DFT results

Si: the Si(001) surface with 1 Cl, 1 P and 4 H added, structure 3035fd by r2SCAN -> energy change from the start -5.24 eV